Calculated properties

C6N4 (space group P21/c)
functional: MVS
m_e*: 1.43 m₀

BaPbHf₂O₆ (space group Pmm2), +4.5% shear, axes [001] and [010]
functional: vdW-DF-cx
m_e*: 0.93 m₀

BaSrLaTaO₆ (space group Cm), uniaxial ε_[001] = +3%, ε_⊥ = 0
functional: DFT-PBEsol
m_e*: 0.87 m₀

B₅PAs₃Sb (space group R3m), ε_biax = +0.5% in the (0001) plane
functional: r2SCAN+D3(BJ)
m_e*: 0.31 m₀

calcium carbide (space group P1̄)
functional: optB88-vdW
m_e*: 0.44 m₀

La4PdO7 (space group C2/m), -4.5% uniaxial strain along [100], other dimensions held
functional: DFT-r2SCAN
remark: doubtful
m_e*: 0.47 m₀

K₂TeAt₆ (space group I4/m)
functional: OFR2
m_e*: 0.48 m₀

In₄Ga₂Se₅S (space group P3m1), under 6 GPa pressure
functional: DFT (LDA)
m_e*: 0.08 m₀